Calculated properties

| Formula | Space group | Method | Result |
|---|---|---|---|
| monoclinic Nb8V2Mo | C2/m | r²SCAN | Fermi-level DOS projected onto Nb 4d orbitals (per eV per Nb atom) 0.87; Fermi-level DOS projected onto V 3d orbitals (per eV per V atom) 1.22; Fermi-level DOS projected onto Mo 4d orbitals (per eV per Mo atom) 0.54 |
| monoclinic Ba2Sr2Ga3 | C2/m | r²SCAN | Fermi-level DOS projected onto Ba 5d orbitals (per eV per Ba atom) 0.58; Fermi-level DOS projected onto Sr 4d orbitals (per eV per Sr atom) 0.37; Fermi-level DOS projected onto Ga 4s orbitals (per eV per Ga atom) 0.032; Fermi-level DOS projected onto Ga 4p orbitals (per eV per Ga atom) 0.60 |